Simulation summary

Task: estimate the r2SCAN meta-GGA result for cadmium at the indium position (5-fold site) in Sr3In7Ga4 (P-1) (site fraction 1/14).
Answer: substitution energy 0.11 eV

Task: estimate the PBEsol+D3(BJ) result for mercury at the boron position in boron nitride (BN) (F-43m) (site fraction 1/27) (remark: doubtful: it includes the strain energy of another functional's geometry).
Answer: substitution energy 14.38 eV

Q: What does DFT (PBEsol) give for iridium at the cobalt position in Heusler NbCo2Al (site fraction 1/16)?
A: The substitution energy is -0.24 eV.

Task: estimate the DFT (PBEsol) result for Ta substituting for Te in Fr4TeO5 (I4) (1 in 4) (remark: doubtful: the cell's symmetry or starting geometry may have kept it from a lower structure).
Answer: substitution energy -4.80 eV

Q: What does r²SCAN+D3(BJ) give for carbon at the phosphorus position in BeGePAs (Cc) (site fraction 1/8)?
A: The substitution energy is 2.53 eV.

Task: estimate the mBEEF result for Na substituting for Zn in rock-salt ZnO (Fm-3m) (1 in 27) (remark: doubtful: it includes the strain energy of another functional's geometry).
Answer: substitution energy 0.45 eV

Q: What does MACE-MPA-0 (machine-learned potential) give for lithium at the copper position in Rh4CuAl3 (Pmmm) (site fraction 1/4)?
A: The substitution energy is -0.57 eV.

Task: estimate the PET-OMAD-S (machine-learned potential) result for P substituting for Te (next to 4 Hg) in Hg2ZnTe3 (I-4m2) (1 in 15).
Answer: substitution energy 0.73 eV